{"compound": "GaN(0001) with 75% of a monolayer of Cl, counted per top Ga atom", "system": "recoil ejection of N from the surface, single trajectory, N bonded to 4 Ga atoms of the slab and 2.76 Å lower than the highest atom, given 12.44 eV of kinetic energy along the outward normal, 1.05 nm² supercell, T = 0 K", "method": "r2SCAN molecular dynamics", "rise of the N (at 4.2 fs) [Å]": 0.54, "rise of the N (at 8.77 fs) [Å]": 1.07, "rise of the N (at 13.06 fs) [Å]": 1.52, "rise of the N (at 19.04 fs) [Å]": 2.05, "rise of the N (at 26.53 fs) [Å]": 2.57, "rise of the N (at 36.09 fs) [Å]": 3.06}
{"compound": "free-standing single-layer hexagonal BN", "system": "recoil ejection of N from the surface, T = 0 K, cell area A = 4.06 nm², E_recoil = 20.66 eV, outward and ⊥ surface, outermost N bound to 3 substrate B atoms, single trajectory", "method": "r2SCAN molecular dynamics", "rise of the N (at 3.23 fs) [Å]": 0.54, "rise of the N (at 6.7 fs) [Å]": 1.07, "rise of the N (at 10.05 fs) [Å]": 1.52, "rise of the N (at 15.08 fs) [Å]": 2.04, "rise of the N (at 21.88 fs) [Å]": 2.57, "rise of the N (at 29.51 fs) [Å]": 3.01}